Calculated properties

Sr4SbAs in P4/mmm | PET-OMat-S (machine-learned potential) | shear modulus (Hill average) 14.72 GPa | Young's modulus (Hill average) 37.96 GPa | elastic constant C11 47.97 GPa | elastic constant C12 28.80 GPa | elastic constant C13 13.17 GPa | elastic constant C33 64.22 GPa
ScZrNi2 intermetallic in P4/mmm | MACE-MPA-0 (machine-learned potential) | shear modulus (Hill average) 39.20 GPa | Young's modulus (Hill average) 105.1 GPa | elastic constant C11 166.9 GPa | elastic constant C12 82.65 GPa | elastic constant C13 80.26 GPa | elastic constant C33 168.2 GPa
calcium wolframate (CaWO4) in P2/c | PET-OMAD-S (machine-learned potential) | shear modulus (Hill average) 33.44 GPa | Young's modulus (Hill average) 88.09 GPa | energy relative to the I41/a structure 7.66 meV/atom | Poisson's ratio (Hill average) 0.317 | longitudinal speed of sound in a polycrystal 4.460 km/s | transverse speed of sound in a polycrystal 2.307 km/s [observed: CaWO4 (I41/a): Young's modulus 96 GPa; CaWO4 (tetragonal, I41/a): shear modulus 37.41 GPa (293 K, Hill average of single-crystal elastic constants), Poisson's ratio 0.31 (293 K, Hill average of single-crystal elastic constants), longitudinal speed of sound 4.697 km/s (293 K, Hill average of measured adiabatic single-crystal elastic constants), transverse speed of sound 2.466 km/s (293 K, Hill average of single-crystal elastic constants)]
iron cobalt boride (FeCoB) in Ima2 | MACE-MPA-0 (machine-learned potential) | shear modulus (Hill average) 150.3 GPa | Young's modulus (Hill average) 373.0 GPa | highest zone-centre vibration of the computed cell 509.6 cm⁻¹ | energy of mixing from Fe2B and Co2B in the I4/mcm structure -25.49 meV/atom | Poisson's ratio (Hill average) 0.240 | longitudinal speed of sound in a polycrystal 7.459 km/s